First-principles data

crystal	space group	theory	remark	formation energy [eV per atom]
BiCa2O6Sc	R-3	DFT-PBEsol	-	-2.53
TaTi5	P-62m	DFT-PBEsol	-	0.06
Hf2Mg2O8Sn	C2/m	DFT-r2SCAN	-	-3.04
Cu3Au-type Cu3Pd	-	RPA@r2SCAN	-	-0.13
AsBaPd2Sb	I4/mmm	LAK	doubtful: it includes the strain energy of another functional's geometry	-0.76
AgZn2GaSe4	Pm	DFT-PBEsol	-	-0.49
CuIr3La2Zn4	P-4m2	optPBE-vdW	-	-0.46
Co2FeNi3	P4/mmm	DFT-PBEsol	-	-0.01
Ga5PAs4	Imm2	DFT-PBEsol	-	-0.33
Hf5Bi4	I4/m	SCAN	doubtful: it includes the strain energy of another functional's geometry	-0.22
BaLiLuTe3	P21/m	WC	doubtful: it includes the strain energy of another functional's geometry	-1.46
lead orthogermanate	Pnma	DFT-r2SCAN	-	-1.54
Cu2HgGeSe3Te	Ama2	DFT-PBEsol	-	-0.17
C8H7ClO2Ru	P-1	r2SCAN+D3(BJ)	-	-0.31
MnPd6Ta	P4/mmm	DFT-HSE06	doubtful: it includes the strain energy of another functional's geometry	-0.64
Co2Ge2Hf	I4/mmm	RPA@r2SCAN	-	-0.35
FePSe4	C2/m	rev-vdW-DF2	-	-0.19
AuO2Sb	R-3m	AM05	-	-0.50
KLiNb2O6	Amm2	SevenNet-l3i5 (machine-learned potential)	-	-2.42
LiPdPtZn	I4/mmm	DFT-HSE06	-	-0.68
Zr3Hf3GeSi2	P-62m	optB86b-vdW	doubtful: it includes the strain energy of another functional's geometry	-0.72
Al5Rh2Ti	Cm	DFT-HSE06	-	-0.65
TiTa2Nb4	C2/m	DFT-r2SCAN	-	0.02
Cd3Pb2Se6Sn	P3m1	PET-OMAD-S (machine-learned potential)	-	-0.48